First-principles data

Formula & Space group & System & Theory & Remark & Result \\
\hline
Ge(001)–GeO₂ interface & - & Ge atom (bonded to 1 O at 1.82 Å and 2 Ge at 2.44 to 2.47 Å; 2.0 Å from the defect's centre; 0.8 Å into the Ge from the interface) at interstitial H (charge -1; 1.0 Å into the amorphous GeO2 from the interface) in a stack & PBEsol ΔSCF on HSE06 geometries & atoms' shifts narrowly missed their lab check; one small model of the interface; includes a wider rearrangement of the stack; atoms move off their sites; the H stays a proton, with its electrons on the stack's own atoms & binding-energy shift of the Ge 2p photoemission line from its mean position in the defect-free Ge interior -0.72 eV; ΔE_init(Ge 2p) relative to the mean binding energy inside the defect-free Ge -1.03 eV; contribution of final-state effects to ΔE_B(Ge 2p), measured from the mean E_B inside the Ge without the defect 0.31 eV \\
Si₀.₅Ge₀.₅ biaxially strained to match the underlying Si(001) substrate & - & Ge atom (bonded to 2 Ge at 2.45 to 2.46 Å and 1 Si at 2.52 Å; 2.1 Å from the defect's centre; 6.3 Å into the Si0.5Ge0.5 from the interface) at a Ge vacancy (charge 0; 7.8 Å into the Si0.5Ge0.5 from the interface) in a stack & PBEsol ΔSCF on HSE06 geometries & atoms' shifts narrowly missed their lab check; one small model of the interface & Ge 2p core-level shift (CLS) from the mean binding energy inside the Si₀.₅Ge₀.₅ in the absence of the defect -0.20 eV; initial-state term of the Ge 2p XPS chemical shift, measured from the mean peak position within the Si₀.₅Ge₀.₅ layer of the defect-free model 0.07 eV; Ge 2p final-state shift vs. the average peak position in the interior of the pristine Si₀.₅Ge₀.₅ -0.27 eV \\
diamond-cubic Ge & Fd-3m & Si on Ge's site next to Si on Ge's site, at the measured lattice, charge 0, atom: Ge with 1 Si at 2.41 Å and 3 Ge at 2.45 to 2.46 Å, 2.4 Å from the defect & r2SCAN ΔSCF & such values missed their lab check; one k-point can split like atoms by about 0.3 eV & ΔBE(Ge 2p) vs. defect-free bulk 0.01 eV; initial-state contribution to the Ge 2p core-level shift relative to the perfect crystal 0.00 eV; core-hole screening component of the germanium 2p XPS chemical shift vs. the defect-free crystal 0.01 eV \\